DFT results

With DD-r2SCAN, we obtain for O on N's site next to interstitial O in β-Si3N4 [P63/m] (on the N site with 3 Si neighbours at a mean 1.73 Å, net spin 1 μB at charge 0 and 0 μB at charge -1) (remark: from an extrapolated curve; such values missed their lab check) a Franck–Condon energy E_FC in final charge state 0, from the ground-state geometry of initial charge state -1 of 1.69 eV and a Huang–Rhys factor S for relaxation in charge state 0 from the geometry of charge state -1 of 37.